First-principles data

## HfGeBr4Cl2 (Cm), (010) surface
DFT-r2SCAN results
surface energy γ: 0.02 J/m²

## LiTe₃ (Im3̄m, cubic), (100) facet
r²SCAN+rVV10 results
surface energy γ: 0.28 J/m²

## MgAl₃NOF₁₂ (P1, triclinic)
r²SCAN+rVV10 results
heat of formation: -3.35 eV/atom

## Mg6Cr2S9 (P-31m)
DFT-r2SCAN results
theoretical density: 2.97 g/cm3
energy above the lowest-energy combination of other phases: 59 meV per atom
cohesive energy (E_coh): 4.01 eV/atom

## Si17C18 (Cm)
DFT-r2SCAN results
remark: without LO-TO splitting
highest-frequency Γ mode without LO–TO splitting: 964 cm-1

## W₁₅Te₆Se₁₀S₁₄ (P3, trigonal)
HSE06+D3 results
V/N: 19.3 Å3/atom

## pyrite-type nickel diphosphide
DFT-HSE06 results
calculated band gap: 0.00 eV
expt.: NiP2 (monoclinic, C2/c): band gap 0.5 eV (polycrystal, thermal gap, extrapolated to 0 K, resistivity versus temperature)

## CaHgTi₂O₆ (P4₂/nmc, tetragonal)
Meep, on r²SCAN with the gap of HSE06 results
zone efficiency of a planar lens at 633 nm: 60 %

## ordered Sn₀.₇₅Ge₀.₂₅S (R3, rhombohedral)
r²SCANh, of the electrons alone, at long wavelengths results
birefringence: 0.072
index of refraction: 2.868

## Sc₂Sb (P4/nmm, tetragonal)
r²SCAN+rVV10 results
remark: the magnetic order is undecided
maximum local magnetic moment: 0.31 Bohr magnetons
volume magnetization μ0M: 0.07 T
magnitude of the spin polarisation P at the Fermi energy: 11 %
magnetic energy difference ΔE = E_other − EFM (lowest-energy other order): 2 meV per magnetic atom

## ScAl₅N₅ (P3m1, trigonal)
DFT-r2SCAN results
heat of formation: -1.53 eV/atom

## Be₆Ge₂SiO₁₂ (P1̄, triclinic)
DFT-r2SCAN results
magnetic moment per atom: 0.00 μB/atom

## LuZrHgTl5 (P4/mmm)
DFT-r2SCAN results
magnetic moment per atom: 0.00 μB/atom

## PtSnO₄ (P2/c, monoclinic)
DFT-HSE06 results
κL along a at 300 K (HSE06, BTE): 32.63 W/mK
BTE-calculated LTC along the b axis at 300 K using HSE06: 37.06 W/mK
c-axis κl at T = 300 K obtained by solving the BTE at the HSE06 level: 50.27 W/mK
HSE06 BTE mean free path Λ50 at 50% thermal conductivity accumulation at 300 K: 150.5 nm
isotopically pure mean κL at 300 K (HSE06, BTE): 40.97 W/mK
relative contribution of four-phonon processes to the scattering of heat-carrying modes at 300 K, from the Boltzmann transport equation with HSE06: 2.1 %

## Cu3In (P63/mmc)
r²SCAN+rVV10 results
magnetic moment per atom: 0.00 μB/atom

## trifluorosulfonium tetrafluoroborate (I4̄2m, tetragonal), (110) facet
r²SCAN+rVV10 results
surface energy γ: 0.04 J/m²